GGA-PBE predicts that Ga13Nb5 in Cmmm, orthorhombic (-2% uniaxial deformation along [001]) has a density of states within about 0.4 eV of the Fermi level of 0.273 states/eV per atom, an energy relative to the unstrained cell of 3.089 meV/atom and a uniaxial stress, positive in tension of -3.065 GPa.
r2SCAN meta-GGA gives Ni2MoTiSi2 in Pmc21, orthorhombic a density of states within about 0.4 eV of the Fermi level of 0.582 states/eV per atom.
GGA-PBEsol predicts that Co3NiNb2 in P63/mmc, hexagonal has a density of states within about 0.4 eV of the Fermi level of 1.487 states/eV per atom.
GGA-PBE gives Mo2HfN3 in P-6m2, hexagonal ((10-10) in-plane biaxial strain of +1.5%) a density of states within about 0.4 eV of the Fermi level of 0.427 states/eV per atom, an energy relative to the unstrained cell of 9.849 meV/atom and a mean in-plane stress, positive in tension of 9.685 GPa.
GGA-PBE gives TaNbCN in P-6 (+1.5% biaxial strain in the (11-20) plane, other dimensions held) a density of states within about 0.4 eV of the Fermi level of 0.364 states/eV per atom, an energy relative to the unstrained cell of 10.01 meV/atom and a mean in-plane stress, positive in tension of 9.143 GPa.
GGA-PBEsol gives Al2FeO4 spinel (remark: doubtful: the average over energy may be far from the value at the Fermi level itself, and can even change the other way) a density of states within about 0.4 eV of the Fermi level of 0.395 states/eV per atom.
revTPSS predicts that As2PBr in P3m1, trigonal has a density of states within about 0.4 eV of the Fermi level of 0.338 states/eV per atom.
DFT-LDA predicts that Ni10Zn3Si3 in Amm2 has a density of states within about 0.4 eV of the Fermi level of 0.511 states/eV per atom.
rev-vdW-DF2 predicts that Ge3Pb5C5Sn3 in P3m1, trigonal has a density of states within about 0.4 eV of the Fermi level of 0.313 states/eV per atom.
GGA-PBEsol predicts that HfZr3Nb2N6 in P3m1 has a density of states within about 0.4 eV of the Fermi level of 0.373 states/eV per atom.
GGA-PBE gives ZrHf2C3 in Cmcm, orthorhombic a density of states within about 0.4 eV of the Fermi level of 0.141 states/eV per atom.
GGA-PBEsol gives Nb2VN3 in C2/m, monoclinic a density of states within about 0.4 eV of the Fermi level of 0.569 states/eV per atom.
GGA-PBE predicts that NbAsP in Cm, monoclinic (remark: doubtful: the average over energy may be far from the value at the Fermi level itself, and can even change the other way) has a density of states within about 0.4 eV of the Fermi level of 0.150 states/eV per atom.
r2SCAN meta-GGA predicts that NiPd2B3 in Cmcm, orthorhombic has a density of states within about 0.4 eV of the Fermi level of 0.298 states/eV per atom.
r2SCAN meta-GGA predicts that AlIn2N2As in Pm, monoclinic ((010) in-plane biaxial strain of -0.8%) has a density of states within about 0.4 eV of the Fermi level of 0.081 states/eV per atom.
r2SCAN meta-GGA gives ordered Ta0.5Nb0.5N in P-6, hexagonal a density of states within about 0.4 eV of the Fermi level of 0.065 states/eV per atom.
GGA-PBEsol predicts that CrMo7N8 in P3m1, trigonal (remark: doubtful: the average over energy may be far from the value at the Fermi level itself, and can even change the other way) has a density of states within about 0.4 eV of the Fermi level of 0.437 states/eV per atom.
GGA-PBEsol predicts that ZrTiGe2 in Pmma (+2% biaxial strain in the (001) plane, other dimensions held) has a density of states within about 0.4 eV of the Fermi level of 0.582 states/eV per atom, an energy relative to the unstrained cell of 13.26 meV/atom and a mean in-plane stress, positive in tension of 6.007 GPa.
GGA-PBE gives Pt3TiSSe7 in Pm, monoclinic (remark: doubtful) a density of states within about 0.4 eV of the Fermi level of 0.225 states/eV per atom.
WC gives Al8Mn4Sc in I4/mmm, tetragonal (+1.5% uniaxial deformation along [100]) a density of states within about 0.4 eV of the Fermi level of 0.665 states/eV per atom.
GGA-PBE gives CdTi2Si in I4/mmm, tetragonal a density of states within about 0.4 eV of the Fermi level of 0.755 states/eV per atom.
GGA-PBE gives ZrTa5C3Si3 in Cm, monoclinic a density of states within about 0.4 eV of the Fermi level of 0.403 states/eV per atom.
DFT-LDA gives TaMo3S8 in P-6m2 a density of states within about 0.4 eV of the Fermi level of 0.186 states/eV per atom.
GGA-PBEsol predicts that CoKF3 in P4/mmm, tetragonal (remark: doubtful) has a density of states within about 0.4 eV of the Fermi level of 0.661 states/eV per atom.